Computed values

| formula | system | theory | quadrupole coupling eQVzz/h of ⁷³Ge [MHz] | net spin on the atom (in its Voronoi cell) [electrons] |
|---|---|---|---|---|
| argutite (germanium dioxide) | vacant Ge site (Va_Ge), charge -2, spin 1, about Ci symmetry, nucleus: Ge with 6 O at 1.74 to 1.96 Å, 1.9 Å from the atom with the most spin, mean of 2 alike | DD-PBE0 on HSE06 geometries | 35.8 | -0.007 |